First-principles data

cubic BN (F-43m, no. 216), silicon interstitial, with the pure elements as reservoirs by HSE06 (remark: a lower state may be missing; the guest may have taken a host atom's site; not converged with the cell's size; not checked against measurements) => formation energy with Fermi level at valence band top (charge -1) 18.49 eV
2H-MoSe2 (P63/mmc), Pd on Mo's site, in the growth that favours it most, with chemical potentials relative to the elements of -0.55 eV for Pd and -1.84 eV for Mo by r2SCAN+rVV10 with HSE06 band edges (remark: not checked against measurements) => formation energy with Fermi level at valence band top (charge +2) 2.85 eV, formation energy with Fermi level at valence band top (charge +1) 2.49 eV, formation energy with Fermi level at valence band top (charge 0) 2.76 eV, formation energy with Fermi level at valence band top (charge -1) 3.44 eV, formation energy with Fermi level at valence band top (charge -2) 4.71 eV, formation energy with Fermi level in mid gap 2.75 eV
α-quartz O2Si (P3_221, no. 154), platinum interstitial, in the growth that favours it most, with chemical potentials relative to the elements of 0 eV for Pt by r2SCAN with HSE06 band edges (remark: a lower state may be missing; an unsure finite-size correction; not checked against measurements) => formation energy with Fermi level at valence band top (charge +2) -0.49 eV
Si2CN4 (Aea2), Ir on C's site, with chemical potentials relative to the elements of 0 eV for Ir and 0 eV for C by r2SCAN with HSE06 band edges (remark: the host itself is unstable; the chemical potentials are unsure; not converged with the cell's size; an unsure finite-size correction; not checked against measurements) => formation energy with Fermi level at valence band top (charge -3) 17.37 eV, formation energy with Fermi level at valence band top (charge -4) 22.84 eV, formation energy with Fermi level at valence band top (charge -5) 29.57 eV